DFT results

- SiOCH, modeled as methylated amorphous SiO2 with 2.8 Si-CH3 and 1.4 OH per nm², inhibitor layer of benzoic acid (bound by PhCOOH + OH* → C7H5O2* + H2O), 1.45 nm² periodic slab model: HSE06-D3(BJ)//r2SCAN+rVV10 (remark: r2SCAN+rVV10 missed its lab check on layers' densities and losses; another form might fill its gaps; one patch of a glass that a learned potential made; the slab may have a lower form; this layer may not form) saturated surface coverage, with filling stopped when sites run out or the energy gain per further molecule is more than 0.6 eV below that of the first 0.7 molecules per nm²
- clean ruthenium (0001) surface, inhibitor layer of butanal (bound by butanal → C4H7O* + ½ H2), 1.57 nm² periodic slab model: r2SCAN+rVV10 (remark: this method missed its lab check on layers' densities and losses) saturated surface coverage, with filling stopped when sites run out or the energy gain per further molecule is more than 1.3 eV below that of the first 3.8 molecules per nm²